Computed values

[PBEsol+D3] ordered CsZn₀.₅Mg₀.₅IBr₂ (I4/mmm, no. 139) (remark: doubtful: it includes the strain energy of another functional's geometry): formation energy from the elements = -1.73 eV/atom